Calculated properties

At the DFT (r2SCAN) level, GeSi₅C₆ (#115) (fixed SnSi₅C₆ cell) shows a mean distance to the nearest neighbour of 1.929 Å and a mean distance from the Ge site to its 4 nearest neighbours of 1.989 Å.
At the HSE03 level, YRu₂GeAs (#107) shows a lowest optical phonon at the zone centre (negative if imaginary) of 124.8 cm⁻¹.
According to DFT (PBEsol), Rb2Cd2F4BrCl (I4mm) (at 1 GPa) has a theoretical band gap of 3.06 eV.
According to hybrid DFT (HSE06), MgAg2SiSe4 (I-42m) has a theoretical smallest direct gap of 1.835 eV.
At the EAM (force field) level, WCo3Al2 (P4/mmm) (remark: doubtful: it relaxed to a cell whose proportions differ from the given one's by over 8%) shows a lowest optical phonon at the zone centre (negative if imaginary) of 85.86 cm⁻¹.
At the PBEsol+D3 level, CsNaLiLaI6 (R3) (remark: doubtful) shows a hole mass (harmonic mean over directions) of 1.572 m_e.
At the DFT (PBEsol) level, Ti₃Bi (#194) shows a volume of 18.0 Å³ per atom.
At the vdW-DF2 level, Zn₃In₃As₂PTe₃ (#8) shows a volume of 31.7 Å³ per atom.